## adsorbed BH on Ni(111)
rev-vdW-DF2 results
minimum adsorbate–surface B–Ni distance: 1.96 Å
d(B–H) in the adsorbate: 1.20 Å